DFT results

| compound | symmetry | method | remark | ΔE_mix vs. C2/m K2PuCl6 and C2/m Na2PuCl6 [meV per atom] |
|---|---|---|---|---|
| KNaPuCl6 | Cm | PBEsol+SOC | doubtful: the cell and its end members may not have kept one structure | 8.381 |